Computed values

| compound | space group | method | computed bandgap energy [eV] | measured |
|---|---|---|---|---|
| Sn3GeO8 | P3221 | G0W0 with spin-orbit coupling | 4.6 | - |
| NiTa2O6 | P42/mnm, No. 136 | r²SCAN | 2.8 | - |
| In4Te3 | Pnnm | HSEsol | 0.5 | band gap = 0.48 eV (In4Se3 type, orthorhombic, direct) |
| Pb2TiO4 | P42/mbc, No. 135 | HSE06 | 2.6 | - |